Calculations on Pb2ZnSTe2 [I4/mmm] with SevenNet-0 (machine-learned potential) yield an elastic constant C11 of 45.17 GPa, an elastic constant C12 of 23.08 GPa, an elastic constant C13 of -3.95 GPa, an elastic constant C33 of 41.89 GPa and an elastic constant C44 of -0.70 GPa.
With PET-OMat-S (machine-learned potential), we obtain for Au6In [R-3] an elastic constant C11 of 140.3 GPa, an elastic constant C12 of 115.9 GPa, an elastic constant C13 of 87.76 GPa, an elastic constant C33 of 136.4 GPa and an elastic constant C44 of 6.45 GPa.
Calculations on Sr2Zr2N5 [P4/mmm] with MACE-MPA-0 (machine-learned potential) yield an elastic constant C11 of 118.8 GPa, an elastic constant C12 of 132.3 GPa, an elastic constant C13 of 82.81 GPa, an elastic constant C33 of 111.7 GPa and an elastic constant C44 of 27.84 GPa.
Calculations on Zr3Rh2Cu [P4/mmm] with SevenNet-0 (machine-learned potential) yield an elastic constant C11 of 133.2 GPa, an elastic constant C12 of 139.7 GPa, an elastic constant C13 of 124.7 GPa, an elastic constant C33 of 134.2 GPa and an elastic constant C44 of 26.70 GPa.
Calculations on MgMoO4 [I41/a] with PET-MAD-S 1.6 (machine-learned potential) yield an elastic constant C11 of 198.7 GPa, an elastic constant C12 of 118.3 GPa, an elastic constant C13 of 73.41 GPa, an elastic constant C33 of 112.3 GPa and an elastic constant C44 of 16.26 GPa.
With DFT-LDA, we obtain for UCr2 [Fd-3m] (remark: doubtful: the cell is unstable against strain in DFT) an elastic constant C11 of 218.8 GPa, an elastic constant C12 of 210.9 GPa and an elastic constant C44 of -39.82 GPa.
Calculations on Ca2ZnO3 [P-3m1] (on the lattice of Ca2CdO3) with SevenNet-0+D3(BJ) (machine-learned potential) yield an elastic constant C11 of 115.6 GPa, an elastic constant C12 of 93.50 GPa, an elastic constant C13 of 32.80 GPa, an elastic constant C33 of 167.0 GPa and an elastic constant C44 of 7.33 GPa.
With MACE-MPA-0 (machine-learned potential), we obtain for La3YLu2O9 [P3m1] an elastic constant C11 of 183.7 GPa, an elastic constant C12 of 140.8 GPa, an elastic constant C13 of 85.31 GPa, an elastic constant C33 of 154.5 GPa and an elastic constant C44 of 62.24 GPa.